Simulation summary

- cubic Y₄ZnSe₃ [Pm3̄m], neutral native Se interstitial (Seᵢ), 32-atom simulation cell, with respect to the elemental phases: LDA (remark: doubtful: it includes the strain energy of another functional's geometry) formation energy -0.35 eV
- SrAl2Te4 [I422], neutral Al vacancy, 28-atom cell, from the pure elements: PBEsol formation energy 3.01 eV
- tetragonal NbAuAl [I4mm], neutral vacancy on the Al sublattice (V_Al), 27-atom simulation cell, with respect to the elemental phases: r2SCAN formation energy 1.71 eV
- Ca8AuBi5 [I-4], neutral Bi interstitial, 28-atom cell, from the pure elements: r2SCAN (remark: doubtful: it includes the strain energy of another functional's geometry) formation energy 0.08 eV